Calculated properties

ilmenite-type zinc metasilicate in R-3 was studied in PBE+U, where its theoretical minimum direct energy gap equals 4.529 eV. Within r²SCAN, a sheet of InSbSTe2 (on the lattice of BiSbSTe2) is found to have a theoretical minimum direct energy gap of 1.143 eV. Within GW (G0W0@LDA), 2H-SiGe is found to have a theoretical minimum direct energy gap of 0.823 eV. Within HSE06+D3(BJ)-ATM, In2WO6 in P42/mnm (ε_biax = -1% in the (001) plane) is found to have a theoretical minimum direct energy gap of 2.937 eV. InGaSSe in P3m1 was studied in HSE, where its theoretical minimum direct energy gap equals 1.593 eV. AlTaO4 in Cmc21 (at 5 GPa) was studied in GGA-PBE, where its theoretical minimum direct energy gap equals 3.167 eV. Within PBE0@PBE, LaYTa2O8 in C2 (ε_biax = +1.5% in the (001) plane) is found to have a theoretical minimum direct energy gap of 6.926 eV. Within HSEsol, rock-salt lead telluride is found to have a theoretical minimum direct energy gap of 0.999 eV. In the lab, PbTe (Fm-3m) shows a smallest direct gap of 0.32 eV (rocksalt, 300 K, direct). Ba2AlTaO6 in P4/mmm was studied in revPBE, where its theoretical minimum direct energy gap equals 1.535 eV. Within GLLB-SC, InNO4 in P3221 is found to have a theoretical minimum direct energy gap of 4.159 eV. Pb3ZrTi2O9 in Pmm2 was studied in GGA-PBE, where its theoretical minimum direct energy gap equals 2.409 eV. Within rev-vdW-DF2, orthorhombic SiSe2 in Ibam is found to have a theoretical minimum direct energy gap of 1.657 eV.